Computed values

Formula  Symmetry  System  Theory  Remark  Ionization potential [eV]
GeBi₂Te₄  R3m  two-dimensional structure, 1 layer  rev-vdW-DF2  doubtful  5.4